First-principles data

hybrid DFT (HSE06) gives interstitial potassium (Kᵢ) in MgZn₃Se₄ [P-43m] (atomically ordered alloy, each species in equilibrium with its pure elemental phase) (remark: a lower state may be missing; not checked against measurements) a formation energy with Fermi level in mid gap of 1.19 eV, a most stable charge with Fermi level in mid gap of 1 e and a formation energy with Fermi level at valence band top (charge +1) of -0.13 eV.